Within LAK on r2SCAN geometries, an O atom (bonded to 2 In and 1 Ga; 2.82 Å from the defect) at an O vacancy (charge 0; the missing O was bonded to 2 In and 1 Ga; nearest metals Ga at 1.4 Å, In at 1.7 Å, In at 2.3 Å, Ga at 3.3 Å and Zn at 3.8 Å) in low-density non-crystalline InGaZnO4 (mass density 4.75 g/cm³) (remark: such values missed their lab check; a learned potential made the glass) is found to have a nuclear quadrupole coupling constant C_Q of ¹⁷O of 4.63 MHz.